tetragonal PbTiO3, Zn at an interstitial site (Zn_i) / HSE06 (remark: a lower state may be missing; this method missed its lab check on levels) / emission width at 300 K (hole capture at charge +1) 0.67 eV
gas-phase dissociative electron attachment e⁻ + AlCl2(dmae) → AlCl(dmae) + Cl⁻, dmae: 2-dimethylaminoethoxo / PBE0-D3(BJ)//ωB97X-D3(BJ) (remark: not checked against measurements) / thermochemical threshold energy at 0 K 1.76 eV
gaseous AlCl3, 10 Pa in 100 Pa of N2 / ωB97M(2)//PBE0-D3(BJ) (remark: not checked against measurements) / log10 of the equilibrium fraction of formula units that are monomers (100 °C) -2.7 / log10 of the equilibrium fraction of formula units that are monomers (200 °C) -0.8 / log10 of the equilibrium fraction of formula units that are monomers (300 °C) 0.0 / log10 of the equilibrium fraction of formula units that are monomers (400 °C) 0.0
reactant complex of the gas-phase reaction HfCpCl3 + Si(OOH)(OSiH3)3 → Hf(OOSi(OSiH3)3)CpCl2 + HCl, singlet; second reactant: a molecular model of a hydroperoxide; surface modeled: silica / ωB97X-D3(BJ) / Hf-Cl distance (bond that the reaction breaks) 2.46 Å / Hf-Cl Mayer bond order (bond that the reaction breaks) 0.91 / H-O distance (bond that the reaction breaks) 0.99 Å / H-O Mayer bond order (bond that the reaction breaks) 0.89 / Hf-O distance (bond that the reaction forms) 3.18 Å / Hf-O Mayer bond order (bond that the reaction forms) 0.06
the reaction Ni(CH2CHCH2)2* → Ni(CH2CHCH2)(CH2CCH2)* + H* on Si-terminated NiSi2(111) / optB88-vdW//rev-vdW-DF2 (remark: this method puts whole depositions too far uphill) / reaction energy (each species adsorbed separately) 0.23 eV
fluorine interstitial (F_i) in a-In-Ga-Zn-O with In:Ga:Zn = 2:1:1, fluoride site at q = -1, F–In bond lengths 2.14 and 2.19 Å, Fermi level at the CBM, referenced to ½F2 / HISS (remark: a learned potential made the glass; not checked against measurements; one site in one model) / formation energy (charge -1) -4.04 eV
AlClF2(ads) → AlClF(ads) + F(ads) on RhAl(110) with mixed Al/Rh termination / optB88-vdW//rev-vdW-DF2 (remark: the same calculation in rev-vdW-DF2 missed its lab check) / activation barrier from the adsorbed reactant 0.59 eV / energy of the transition state relative to the gas-phase reactant -1.46 eV
gas-phase reaction AlH3(NMe3) → AlH2(NMe3) + H / a collision-limit estimate on PBE0-D3(BJ) (remark: not checked against measurements) / log10 of an upper bound on the high-pressure rate constant in s⁻¹ (200 °C) -21.4 / log10 of an upper bound on the high-pressure rate constant in s⁻¹ (300 °C) -14.6 / log10 of an upper bound on the high-pressure rate constant in s⁻¹ (400 °C) -9.9
MoF* → Mo* + F* on C-precovered Mo(110) (8.9 C/nm²), surface cell area 1.12 nm² / rev-vdW-DF2 (remark: this method puts whole depositions too far uphill; the surface itself rearranges; the layer rearranges into a higher form than its reference, and a lower one may exist; the layer rearranges into a lower form than its reference; the layer has a lower arrangement that the search missed; may include a further rebuilding of the surface) / reaction energy (each species adsorbed separately) -0.31 eV
gaseous CF3SO3H, name: trifluoromethanesulfonic acid / ωB97M-V//ωB97X-D3(BJ) / vertical ionization energy 12.60 eV / adiabatic ionization energy 11.45 eV
the gas-phase dissociation GaCl2(NMe3) → GaCl(NMe3) + Cl / ωB97M-V//ωB97X-D3(BJ) (remark: not checked against measurements) / bond dissociation energy at 0 K 2.62 eV
hydroxylated monoclinic ZrO2(-111), with 4.5 bridging OH per nm², bis(ethylcyclopentadienyl)ruthenium adsorbed on a full inhibitor layer of trimethoxy(propyl)silane (bound by Si(nPr)(OMe)3 + H* → SiC5H13O2* + CH4O; 2.3 per nm²), 1.33 nm² cell, gas at 10 Pa / transition-state theory on optB88-vdW//r2SCAN+rVV10 (remark: not checked against measurements; with estimated vibrations) / log10 of the equilibrium fractional coverage by the intact molecule, ignoring reactions (250 °C) -7.3
interstitial N2 molecule in amorphous In-Ga-Zn oxide (In:Ga:Zn = 2:3:1), at the edge of a void, where it stays intact as N2 at net charge 0, neither N attached to a metal, electron chemical potential at the CBM, N2 gas reservoir / r²SCAN (remark: a learned potential made the glass; not checked against measurements; without dispersion; one site in one model) / formation energy (charge 0) 1.08 eV
Si2H6/a-SiO2 (dried surface, strained exposed Si, 1.4 free OH nm⁻²), coverage 0.69 per nm², reacted: split into Si2H5 (on O) and H (on Si), 1 Si-H bond opened / rev-vdW-DF2//r2SCAN+rVV10 (remark: the same calculation in r2SCAN+rVV10 missed its lab check; one small patch, and a learned potential made the glass; the surface is metastable, as it has a lower form; other products may be lower) / reactive adsorption energy from the gas (negative if exothermic) -2.50 eV
iPr-amd adsorbed on Co/Si-terminated CoSi(100), iPr-amd: N,N'-diisopropylacetamidinate / rev-vdW-DF2 / shortest bond from adsorbate N to surface Co 1.94 Å / shortest bond from adsorbate N to surface Si 1.83 Å / longest C-C bond length within the adsorbate 1.53 Å / longest C-N bond length within the adsorbate 1.49 Å
rutile-type TiO2 with 1 Ge substituted for Ti per 8 formula units, single-domain (001) film, +2% epitaxial strain, P-1 phase, parent rutile axes a ≤ b, T = 0 K, fixed strain / r2SCAN+rVV10 with PBEsol's Born charges and ε∞ (remark: this method missed its lab check; functionals disagree on whether it's polar; undoped rutile TiO2 comes out much too soft) / mean static permittivity 305 / static permittivity normal to the film 186 / static permittivity along a 356 / static permittivity along b 374 / static permittivity along c 186
an adatom of H on free-standing monolayer SnO / rev-vdW-DF2 (remark: not checked against measurements) / formation energy when neutral (from H2 gas) 1.20 eV
N-doped amorphous In-Zn-O (one N_O, In:Zn = 1:2), at the position of a host O atom formerly bound to Zn (1.86 Å), Zn (1.90 Å) and Zn (1.90 Å) / DD-PBE0 (remark: a learned potential made the glass; not checked against measurements, and a related check on crystals missed; a single hole may be bound too weakly; one site in one model) / effective correlation energy U 0.18 eV
3C-SiC (space group F-43m, #216), vacancy–H complex (Vac_Si–H_i), 3C polytype, charge 0, spin 3/2, about C3v symmetry, nucleus: C with 1 H at 1.10 Å and 3 Si at 1.87 Å, 3.34 Å from the atom with the most spin / PBEsol on HSE06 geometries (remark: a state with opposed spins is lower; not HSE06's ground state) / isotropic ¹³C hyperfine coupling a 3.77 MHz / axial ¹³C hyperfine coupling b (A∥ = a + 2b) 1.86 MHz / net spin on the atom (in its Voronoi cell) 0.047 electrons
cubic BN, substitutional Co on the B site (Co_B), charge state -1, 3 unpaired electrons, free-carrier scattering neglected, defect concentration 1 × 10²⁰ cm⁻³ / r2SCAN + T-matrix and Boltzmann transport (remark: this method missed its lab check on dopants that give free carriers; the defect's scattering is probably a little low; leaves out scattering by the defect's spin or reorientation) / mean phonon-defect scattering rate (3 THz) 0.58 ns⁻¹ / mean phonon-defect scattering rate (4 THz) 2.6 ns⁻¹ / mean phonon-defect scattering rate (6 THz) 76 ns⁻¹ / mean phonon-defect scattering rate (8 THz) 400 ns⁻¹ / mean phonon-defect scattering rate (12 THz) 75 ns⁻¹ / mean phonon-defect scattering rate (16 THz) 110 ns⁻¹
the aqueous conversion of [Y(C5H7O2)(H2O)6]²⁺ (dodecahedral, singlet, ligand bound by 2 carbonyl O) to [Y(C5H7O2)(H2O)7]²⁺ (tricapped trigonal prismatic, singlet, ligand bound by 2 carbonyl O), balanced by liquid water; ligand, in any protonation state: acetylacetonate / LC-ωPBE-D3(BJ)/SMD//B3LYP-D4 with no outer waters (remark: not checked against measurements) / standard Gibbs energy change at 25 °C 19.4 kJ/mol
parallel two-layer stack with GaSe (AbbA) below and SnS2 (BcA) above, site order bottom to top, uppercase = anion, coherently strained layers / rev-vdW-DF2 (remark: not checked against measurements) / electrostatic potential step (vacuum above minus below) -167.5 mV / interlayer shear mode of rigid layers 17.0 cm-1 / interlayer breathing mode of rigid layers 29.4 cm-1
AlCl3 adsorbed on Ir(111) / rev-vdW-DF2 (remark: this method missed its lab check) / adsorption energy (negative if bound) -2.06 eV / formation energy (against Al(s), HCl(g) and H2(g)) -5.06 eV
one yttrium atom on a free-standing graphene sheet with a 21.8° tilt boundary of 5- and 7-membered carbon rings / RPBE on r2SCAN+rVV10 geometries (remark: the same calculation in r2SCAN+rVV10 missed its lab check) / binding energy (at its deepest site, against the free atom, positive if bound) 2.07 eV / energy relative to the free atom (at the transition state for passing through) 4.02 eV / energy relative to an adatom on the pristine sheet (at its deepest site) -1.12 eV / energy relative to an adatom on the pristine sheet (at the transition state for passing through) 4.97 eV